Calculated properties

Be3Ni in I4/mmm, (100) surface, 9.4 Å film
functional: r²SCAN
density of states within about 0.2 eV of the Fermi level: 0.268 states/eV per atom

PtPdSi in I-4m2, (100) surface, 10.1 Å film
functional: r²SCAN
density of states within about 0.2 eV of the Fermi level: 0.332 states/eV per atom

niobium nitride, (10-10)-cut slab, approximately 10 Å thick, with Hf on the outermost Nb sites
functional: PBEsol
density of states within about 0.2 eV of the Fermi level: 0.345 states/eV per atom

MoP in P-6m2, (11-20) surface, 6.5 Å film
functional: PW91
density of states within about 0.2 eV of the Fermi level: 0.786 states/eV per atom

AuAg2 in P-3m1, (10-11) surface, 12.0 Å film
functional: PBEsol
density of states within about 0.2 eV of the Fermi level: 0.277 states/eV per atom

Cr<sub>2</sub>CN in P-3m1
functional: r²SCAN
density of states within about 0.2 eV of the Fermi level: 0.637 states/eV per atom
spin polarisation near the Fermi level: 54.37 %
largest spin moment on one atom: 2.272 μB

indium in P6<sub>3</sub>/mmc, (10-10) slab, 11.4 Å thick film
functional: PW91
density of states within about 0.2 eV of the Fermi level: 0.503 states/eV per atom

Fe<sub>2</sub>BaPAs in I4mm
functional: PBEsol
density of states within about 0.2 eV of the Fermi level: 0.569 states/eV per atom

ordered Hf<sub>0.5</sub>Ti<sub>0.5</sub>N in P-3m1, (10-10) slab, 7.9 Å thick film
functional: r²SCAN
density of states within about 0.2 eV of the Fermi level: 0.370 states/eV per atom

NbTa<sub>2</sub>C<sub>3</sub> in Immm
functional: RPBE
density of states within about 0.2 eV of the Fermi level: 0.317 states/eV per atom

thorium diantimonide in P4/nmm, (100) slab, 8.7 Å thick film
functional: r2SCAN+rVV10
density of states within about 0.2 eV of the Fermi level: 0.611 states/eV per atom

InMg in P4/mmm, (110) slab, 6.9 Å thick film
functional: PBE
density of states within about 0.2 eV of the Fermi level: 0.604 states/eV per atom

gamma-molybdenum monocarbide, (11-20) slab, 8.7 Å thick film
functional: PBEsol
density of states within about 0.2 eV of the Fermi level: 0.451 states/eV per atom

rhombohedral Sb in R-3m, (0001) surface, 11.0 Å film
functional: PBE+SOC
remark: doubtful
density of states within about 0.2 eV of the Fermi level: 0.081 states/eV per atom

WIrO<sub>5</sub> in Amm2, (010) slab, 9.8 Å thick film
functional: PBE
density of states within about 0.2 eV of the Fermi level: 0.269 states/eV per atom

gallium bismuthide in P4/nmm, (100) slab, 11.7 Å thick film
functional: BLYP
density of states within about 0.2 eV of the Fermi level: 0.484 states/eV per atom

WZrN<sub>2</sub> in P-6m2
functional: PBEsol
density of states within about 0.2 eV of the Fermi level: 0.386 states/eV per atom
mean Fermi velocity: 6.202 10⁵ m/s

L11 CuPt in R-3m, (10-10) slab, 3.9 Å thick film
functional: PBE
density of states within about 0.2 eV of the Fermi level: 0.844 states/eV per atom

AlNbTiC in P-3m1, (11-20) slab, 7.7 Å thick film
functional: PBE
density of states within about 0.2 eV of the Fermi level: 0.649 states/eV per atom

L10 NiFe in P4/mmm
functional: WC
density of states within about 0.2 eV of the Fermi level: 0.647 states/eV per atom
mean Fermi velocity: 4.449 10⁵ m/s
spin polarisation near the Fermi level: -41.00 %
largest spin moment on one atom: 2.643 μB
experiment: Fe0.5Ni0.5 (alloy, Fm-3m): ordered moment 2.54 μB (single crystal, for Fe, 300 K, disordered, neutron scattering)

B20 RhGe in P213, (001) surface, 9.7 Å film
functional: PBEsol
density of states within about 0.2 eV of the Fermi level: 0.532 states/eV per atom

zirconium ditelluride in P-3m1, isolated sheet, layer number N = 1
functional: WC
density of states within about 0.2 eV of the Fermi level: 0.342 states/eV per atom

CoRh in P-6m2, (11-20) slab, 6.6 Å thick film
functional: revPBE
density of states within about 0.2 eV of the Fermi level: 1.267 states/eV per atom
spin polarisation near the Fermi level: -48.80 %
largest spin moment on one atom: 2.101 μB

dhcp Co in P63/mmc, (0001) surface, 18.2 Å film
functional: PBE
density of states within about 0.2 eV of the Fermi level: 0.881 states/eV per atom
spin polarisation near the Fermi level: -64.65 %
largest spin moment on one atom: 1.767 μB